Computed values

HSE06 hybrid DFT predicts that KAgPS3 (C2/m, No. 12) has a calculated bandgap energy of 2.55 eV. r2SCAN meta-GGA predicts that ordered Hf0.5Zr1.5Rh (P4mm, No. 99) has a calculated bandgap energy of 0.00 eV.